Formula; Space group; Method; Result
Na5SbS4Cl2; Amm2; r²SCAN+rVV10; electron effective mass 1.30 mₑ
NiSb2O4; P42/mbc; r²SCAN+U; "3d-projected electron count per Ni site in the occupied bands 8.2; centre of gravity of the occupied Ni 3d states with respect to the top of the valence band -2.56 eV; 5s-projected electron count per Sb site in the occupied bands 1.5; centre of gravity of the occupied Sb 5s states with respect to the top of the valence band -6.37 eV; 5p-projected electron count per Sb site in the occupied bands 1.6; centre of gravity of the occupied Sb 5p states with respect to the top of the valence band -3.67 eV"
Ga3V4Ta; No. 71; r²SCAN; density of states at the Fermi level 0.54 per eV per atom
SnZnRb2F6; No. 225; r²SCAN; energy separation between the two highest valence bands 2.47 eV
La2C2Se; C2/c; r²SCAN; "shear elastic modulus 31.9 GPa; E 83.5 GPa; negative ratio of transverse to axial strain 0.31; mass density 5.77 g/cc; K 73.6 GPa; universal anisotropic index 2.3"
NbZr3Hf2N6; No. 12; r²SCAN; "optical dielectric constant (real part, 633 nm) -18; ε″(633 nm) 7.3"
Pd2TiIn; P63/mmc; r²SCAN; "intensity reflection coefficient at 450 nm 48 %; intensity reflection coefficient at 550 nm 51 %; intensity reflection coefficient at 633 nm 53 %; intensity reflection coefficient at 650 nm 55 %"
Mo5SiP2; No. 71; r²SCAN; formation energy from the elements -0.40 eV atom⁻¹
PtCuSbO6; No. 15; r²SCAN+U; "minimum Pt–O interatomic distance 1.95 angstrom; minimum Cu–O interatomic distance 1.98 angstrom; minimum Sb–O interatomic distance 1.98 angstrom"
Al5Rh4Mn; No. 123; r²SCAN; magnetic moment at the Mn site 3.05 μB
BiAu; No. 225; r²SCAN+rVV10; "absorption cross section per particle volume (C_abs/V) for a small sphere immersed in water, 400 to 700 nm 7.1 μm²/μm³; absorption cross section per particle volume (C_abs/V) for a small sphere immersed in water, 700 to 1350 nm 2.4 μm²/μm³"
NpCdRbTe3; No. 11; r²SCAN+rVV10; "principal component of the electric field gradient at the rubidium site 1.58 ×10²¹ V/m²; asymmetry parameter of the electric field gradient at Rb 0.36; magnitude of CQ(Rb) 5.11 MHz; Rb NQR frequency ν_NQR (highest line) 2.61 MHz; principal component of the electric field gradient at the cadmium site -3.74 ×10²¹ V/m²; asymmetry parameter of the electric field gradient at Cd 0.34"
Sn3Pd12Fe; No. 123; r²SCAN; magnetic moment at the Fe site 3.64 μB
RbCsSe3; No. 36; r²SCAN+rVV10; "bulk-to-shear modulus ratio 1.86; longitudinal elastic wave velocity (vl) 2.59 km s⁻¹; transverse elastic wave velocity vt 1.45 km s⁻¹; average sound velocity 1.62 km s⁻¹; Debye temperature θD 147 K; minimum lattice thermal conductivity 0.29 W m-1 K-1"
Sn5Pr3; No. 63; r²SCAN; "average volume of praseodymium atoms by Bader partitioning 23.5 Å³; average volume of tin atoms by Bader partitioning 31.4 Å³"
Ti5Sn3As; P63/mcm; r²SCAN; volume 18.2 Å3/atom